DFT results

compound; symmetry; theory; remark; result
MoVSnSe6; P3m1; r²SCAN+rVV10; -; calculated bandgap 0.00 eV
Cs2S3 (dicesium trisulfide); Cmc2_1; LDA; without LO-TO splitting; ω_max(Γ) 445 1/cm